{"formula": "Al(C2H5)2Cl(ads) → Al(C2H5)2(ads) + Cl(ads) on Al-terminated RuAl(100)", "xc": "rev-vdW-DF2", "remark": "the saddle has no imaginary mode on a rigid slab", "Al-Cl separation at the saddle point for the dissociating bond [angstrom]": 3.92, "q_ads(TS), net Bader charge [e]": -0.52, "ZPE difference between transition state and initial state [eV]": -0.02}
{"formula": "the gas-phase reaction [Lu(NH2)3]2 → 2 Lu(NH2)3", "xc": "a collision-limit estimate on ωB97M-V//PBE0-D3(BJ)", "remark": "not checked against measurements", "upper-bound log10 k(p→∞) at 200 °C, with k in s⁻¹": -11.2, "upper-bound log10 k(p→∞) at 300 °C, with k in s⁻¹": -5.7, "upper-bound log10 k(p→∞) at 400 °C, with k in s⁻¹": -1.8}
{"formula": "Si30B8O72 model of borosilicate glass with four B for every 15 Si", "case": "reaction B-O + HF → B-F + H-O of one molecule with one B-O bond, one site chosen for a low-lying TS, bond length 1.37 Å, attacked B neighbors: 3 O, leaving O neighbors: 1 B + 1 Si, B–O–Si angle: 124°", "xc": "PBE0-D3(BJ) on r²SCAN+rVV10 geometries", "remark": "the same calculation in r2SCAN+rVV10 missed its lab check on reaction energies; the glass is a bond-switching model", "ΔrE relative to the infinitely separated molecule and glass, negative if exoergic [eV]": -0.66}
{"formula": "cubic perovskite strontium titanate", "case": "substitutional Si on the O site", "xc": "r²SCAN with HSE06 band edges", "remark": "the perfect host is probably unstable at 0 K; a charge may not be stable; an unsure finite-size correction; the host's gap is unsure", "ε(4+/6+) − Ev [eV]": 3.05, "Ec − ε(4+/6+) [eV]": 0.28}